DFT (PBEsol) predicts that Co₂CuSn₄(0001) surface (R3̄m) (8.7 Å thick) has a density of states within about 0.2 eV of the Fermi level of 0.583 states/eV per atom. EAM (force field) predicts that CoAl (P2₁3) has an elastic constant C11 of 79.99 GPa, an elastic constant C12 of 97.85 GPa and an elastic constant C44 of -8.15 GPa. DFT (PBEsol) gives a neutral Ga vacancy (site 4 of 6) in Ga6Al2N5P3 (Pm) (32-atom cell, from the pure elements) (remark: doubtful) a formation energy of 2.88 eV. r2SCAN-L gives a neutral missing selenium atom (site 2 of 2) in ordered ZnSe₀.₅Te₀.₅ (Pmm2) (24-site supercell, all Δμ = 0 relative to the elemental phases) a formation energy of 3.47 eV. HISS gives InGa5Se5S (Cm) a calculated band gap of 2.23 eV. r2SCAN meta-GGA gives a neutral missing cadmium atom in Cd₄OF₆ (P4₂/nmc) (44-site supercell, all Δμ = 0 relative to the elemental phases) a formation energy of 6.69 eV. MS-PBEl predicts that Ti₈AlSb₂(110) surface (C2/m) (11.8 Å thick) (remark: doubtful: it includes the strain energy of another functional's geometry) has a surface energy of 1.85 J/m2. MS0 predicts that a 2D form of GeI₂ (P6₃mc) (thickness of 4 layers) has an electron affinity of 3.66 eV. HSE06 hybrid DFT gives SrNbO₃(001) surface (Pnma) (11.3 Å thick) a work function of 2.71 eV. HSE06 hybrid DFT predicts that a neutral palladium-on-silver antisite defect in Zr₄PdAg (P4/mmm) (24 atoms per supercell) has a density of states within about 0.4 eV of the Fermi level of 0.497 states/eV per atom. r2SCAN meta-GGA predicts that LaCu₃Ge₂(101̄0) surface (P6₃/mmc) (10.6 Å thick) has a density of states within about 0.2 eV of the Fermi level of 0.515 states/eV per atom. MACE-MPA-0 (machine-learned potential) gives Fe7Ir (I4/mmm) a lowest optical phonon at the zone centre (negative if imaginary) of 127.6 cm⁻¹. HSE06 hybrid DFT predicts that Sc₃AgIn₂(110) surface (P4/mmm) (4.7 Å thick) (remark: doubtful: it includes the strain energy of another functional's geometry) has a surface energy of 1.13 J/m2. DFT (PBEsol) predicts that Co₂AgSb₄ (C2/m) has a lattice constant a of 7.294 Å, a lattice constant b of 4.214 Å, a lattice constant c of 9.259 Å, a density of 8.622 g/cm³, a mean distance to the nearest neighbour of 2.630 Å and a mean distance from Co to its 8 nearest neighbours of 2.653 Å. r2SCAN meta-GGA gives the (11-20) surface of CaYPt4In2 (P-6m2) (6.8 Å film) a surface energy of 1.18 J/m2. r2SCAN+D3(BJ)-ATM gives Ta₆VMo₅C₂N₆ (Cm) (distant dopant pair) a density of states within about 0.4 eV of the Fermi level of 0.416 states/eV per atom. optB88-vdW gives tantalum incorporated on the tungsten sublattice in CaWO₄ (I4₁/amd) (1/6 substitution) (remark: doubtful: it includes the strain energy of another functional's geometry) a substitution energy of 0.77 eV. HSE06 hybrid DFT gives gold incorporated on the platinum sublattice in Ti₂Pt₂InBi (Fdd2) (1/8 substitution) a calculated gap between filled and empty levels of 0.749 eV, a net spin moment of the cell of 1 μB and a largest spin moment on one atom of 0.930 μB. r2SCAN meta-GGA predicts that Ca₃Pd₄Sn₂ (C2/m) has a calculated band gap of 0.00 eV. HSE06 hybrid DFT predicts that Li substituting for Mg (site 2 of 3) in Mg3Cd3SSe5 (Cm) (1 in 9) (remark: doubtful: it includes the strain energy of another functional's geometry) has a substitution energy of 2.18 eV. N12 gives Ti₃CN₂(001) surface (Cmcm) (8.5 Å thick) a calculated band gap of 0.00 eV. PET-MAD-S 1.6 (machine-learned potential) predicts that cadmium incorporated on the indium sublattice in Sc₂InN₃ (Pmmm) (1/4 substitution) has a substitution energy of 1.36 eV. DFT (PBEsol) predicts that BaZnO₂ (P3₁21) has a calculated band gap of 2.43 eV. DFT (PBEsol) gives MgAuZn₂ (I4̄m2) a formation energy of -0.26 eV/atom. HISS predicts that neutral interstitial boron in TaNiP (Pnma) (24 atoms per supercell) has a density of states within about 0.4 eV of the Fermi level of 0.231 states/eV per atom. r2SCAN-L predicts that phosphorus incorporated on the carbon sublattice (next to 1 Al) in Y₅Al₃C₄ (P4/mbm) (1/16 substitution) (remark: doubtful: it includes the strain energy of another functional's geometry) has a substitution energy of -0.67 eV. DFT (PBEsol) predicts that a thin (001)-oriented layer of Ag₄Cu (~9 Å thick ({111} of the parent cubic lattice), outermost Ag replaced by Li) has a mean distance to the nearest neighbour of 2.567 Å, a height between the outermost atoms of 6.683 Å and a distance from a replaced site to the nearest atom of the rest of the film of 2.522 Å. HSE06 hybrid DFT predicts that Pt₃Al(311) surface (Pm3̄m) (4.7 Å thick) has a work function of 5.23 eV. MS1 gives SrLaTi₂O₆ (P4/mmm) a density of states within about 0.4 eV of the Fermi level of 0.271 states/eV per atom. r2SCAN+SOC predicts that Hf₂Mo₃Si₄ (P2₁/c) (remark: doubtful: it includes the strain energy of another functional's geometry) has a formation energy of -0.67 eV/atom. RS-DDH gives a neutral Se vacancy in Cd5S3Se2 (Imm2) (30-atom cell) a calculated widest gap near the Fermi level of 2.221 eV and a calculated gap between filled and empty levels of 2.221 eV. r2SCAN+SOC gives lead incorporated on the aluminum sublattice in L12 TiAl₃ (Pm3̄m) (1/24 substitution) a density of states within about 0.4 eV of the Fermi level of 0.541 states/eV per atom.